Simulation summary

With band alignment in G0W0 (on r2SCAN's bands), we obtain for BaSnI4 (100) (C2/m, No. 12) a G0W0 ionization potential of the most stable surface of 7.26 eV and a G0W0 electron affinity of 3.70 eV.

Calculations on 2H-lead iodide (0001) with band alignment in G0W0 (on r2SCAN's bands) yield a G0W0 ionization potential of the most stable surface of 7.34 eV and a G0W0 electron affinity of 3.85 eV.